Computed values

AMSET without the carriers' screening of phonons (r2SCAN's bands fitted to HSE06's, with spin-orbit coupling) run on Ga2Te5 (space group Cmc21, no. 36), temperature: 600, bands: hse06, carriers: holes, doping: 19 finished: relative contribution of polar optical phonons to hole scattering in the pure crystal at 600 K = 86 %, Fröhlich scattering rate for holes in the pristine material at 600 K = 176.5 per ps, Seebeck coefficient calculated with AMSET at 600 K and a hole concentration of 10¹⁹ cm⁻³ = 458 uV/K